{"formula": "ordered Ga0.5Al0.5P0.5Sb0.5", "sg": "No. 25", "xc": "DFT-r2SCAN", "bulk modulus [GPa]": 69}